optB88-vdW//rev-vdW-DF2 gives the reaction SiH3Cl* → SiH3* + Cl* on Si-terminated TaSi2(10-12) precovered with 3.9 N(CH3)2 per nm² (1.53 nm² cell) (remark: the same calculation in rev-vdW-DF2 missed its lab check on clean surfaces' barriers; the surface itself rearranges; the layer rearranges into a higher form than its reference, and a lower one may exist) a reverse activation barrier from the separately adsorbed products of 1.36 eV.
HSE06 on r2SCAN geometries gives a Ga atom (bonded to 4 O; 3.75 Å from the defect) at interstitial H (charge +1; as a hydroxyl; nearest metals Ga at 2.4 Å, Ga at 2.5 Å, In at 2.6 Å, Ga at 2.9 Å and In at 3.3 Å) in a-InGaO (In:Ga = 1:2) (remark: such values missed their lab check; a learned potential made the glass; includes a lasting rearrangement of the glass) a ⁷¹Ga NMR quadrupolar coupling parameter C_Q of -30.2 MHz.
LAK on r2SCAN geometries gives heavily Bi-doped Si3Ge (P-4m2) with 3.12% substitution on the Ge sublattice (3.8×10²⁰ cm⁻³) (long-range-ordered alloy, regularly spaced neutral dopants, constrained to the pristine r2SCAN cell, no SO coupling) (remark: the same calculation in HSE06 missed its lab check) an optical mass for the same number of electrons added to the frozen bands of the undoped host of 0.440 mₑ and an unscreened ħω_p (undoped host, rigid bands, same electron concentration) of 1.09 eV.
rev-vdW-DF2 predicts that the reaction CH3C(CH3)N* → CH3C(CH2)N* + H* on Ni/Si-terminated NiSi(010) (axes b < a < c) has a breaking C-H bond distance at the TS of 1.58 Å, an imaginary frequency of the transition state (magnitude, rigid slab) of 1024 cm^-1, a net QTAIM charge on the adsorbate in the transition state of -1.46 e and a ZPE correction to the forward barrier of -0.17 eV.
rev-vdW-DF2 gives the Si-terminated ZrSi2(021) surface with one Si atom at 0.4 Å depth replaced by Ti (c < a < b setting, Ti moves off the lattice site on relaxation) a h_Ti above the clean-surface top atomic plane of -2.13 Å, an off-site displacement of Ti of 1.72 Å, a d_min(Ti–Si) of 2.35 Å, a d_min(Ti–Zr) of 2.89 Å, a q_Bader(Ti) of 0.77 e and a maximum host-atom displacement Δr_max of 0.49 Å.
PBEsol predicts that H hopping along the Ir/TiN coincidence interface (Ir(111) ∥ TiN(111), Ti-terminated) (coincidence-site match of 16:13 surface cells, θ = 13.9°, TiN strain 0.8%, 0.8%) (remark: the same calculation in r2SCAN missed its lab check; an idealized interface) has an activation energy for diffusion along [-101] (including any defect formation energy) of 0.50 eV, an activation energy for diffusion along [1-21] (including any defect formation energy) of 0.50 eV, a change in diffusion activation energy from bulk to boundary (direction of lowest activation energy) of 0.07 eV and an effective boundary activation energy with segregation, Qgb + E_seg, minus the bulk activation energy (lowest-Q direction) of -0.69 eV.
r2SCAN predicts that an extra Tl atom in fluorosilicate glass (SiOF) with 7% F (charge +3, Fermi level at mid-gap, mean over cells' lowest sites) (remark: not checked against measurements; the glass is a bond-switching model) has a solution energy referenced to bulk Tl of 9.83 eV and a solution energy relative to a free Tl atom of 7.75 eV.
HSE06 predicts that the P_S defect in freestanding single-layer 2H-MoS2 at −2% biaxial strain has a favored charge state with the Fermi energy at the gap centre of -1 e, a maximum stable charge state of 0.00 e and a lower limit of the stable charge-state range of -1 e.